First-principles data

1. Ti₃Mo₂ (R-3m), (0001)-oriented surface, slab thickness = 9.1 Å: HSE12s calculated bandgap 0.00 eV
2. Hf₃Ti₇Ga₃Sb₃ (P-62m): HSE06 N(E) within ~0.4 eV of EF 0.457 states/eV per atom
3. TaFeAs (Pnma), neutral Fe vacancy, 24-atom cell: r²SCAN mean radial shift ⟨Δr⟩ of the defect's first neighbours (negative if inward) -0.110 Å, maximum atomic displacement in the host lattice 0.153 Å
4. Ga₅P₂As₃ (Imm2): mBEEF (remark: doubtful: it includes the strain energy of another functional's geometry) E_f -0.43 eV atom⁻¹
5. Sr₂YAgSe₄ (P2/m): PBEsol electron band mass 0.41 m_e
6. L10 NbIr, Sn on the Ir site (Sn_Ir), 1 of 16 replaced: HISS N(E) within ~0.4 eV of EF 0.537 states/eV per atom
7. InGa₆P₇ (P1), neutral Ga vacancy (V_Ga) (site 2 of 3), 28-atom supercell: PBEsol (remark: doubtful) total spin moment ms of the cell 0.165 Bohr magnetons, maximum spin magnetic moment on a single atom 0.046 Bohr magnetons
8. Ca₃LaNi₈ (R3m): SevenNet-0 (machine-learned potential) bulk modulus B0 97 GPa
9. Sr3CaZn2 (P4/mmm), neutral Sr vacancy (14-fold site), 24-atom cell: r²SCAN mean radial shift ⟨Δr⟩ of the defect's first neighbours (negative if inward) 0.045 Å, maximum atomic displacement in the host lattice 0.473 Å
10. Na₃Ba₃SbBi₂ (P31m), neutral Bi self-interstitial (Biᵢ), 27 atoms per supercell, pure elements as reference: HSE06 (remark: doubtful: it includes the strain energy of another functional's geometry) defect formation energy 1.61 eV
11. Ni₂Si (P-62m), (10-10)-oriented surface, slab thickness = 16.6 Å: r²SCAN surface energy per unit area 2.28 J m⁻²
12. CrFeIr₂ (Pmm2), neutral Cr vacancy (V_Cr), 32-atom supercell: r²SCAN (remark: doubtful) mean radial shift ⟨Δr⟩ of the defect's first neighbours (negative if inward) -0.044 Å, maximum atomic displacement in the host lattice 0.087 Å